Computed values

r2SCAN+SOC run on Sc3Sb2Se (Immm), -1.2% strain applied along the [100] axis finished: calculated band gap = 0.00 eV
optB88-vdW run on CuC2N3 (copper(I) dicyanamide) (Cmcm), (001)-plane biaxial strain: +2% finished: energy relative to the unstrained cell = 1.133 meV/atom, mean in-plane stress, positive in tension = 0.675 GPa